Computed values

- Pb substituting for Cu at the Σ9 (221)[1-10] symmetric tilt grain boundary in fcc Cu, one Pb atom per 0.39 nm² of boundary, pulled along its normal at 0 K with the lateral lattice held, 80-site bicrystal 5.1 Å across at its narrowest with boundaries 12 Å apart, strain counted from the clean bicrystal's length, tension positive: DFT (PBEsol) normal stress (at 18% strain) 14.8 GPa, normal stress (at 18.75% strain) 13.5 GPa, normal stress (at 19.5% strain) 13.6 GPa